| Compound | Case | Method | DOS within ~0.2 eV of E_F [states/eV per atom] | Mean biaxial stress (tension positive) [GPa] |
|---|---|---|---|---|
| MAX-phase Zr2InN | +1.6% biaxial strain in the (0001) plane | PBEsol | 0.430 | 3.702 |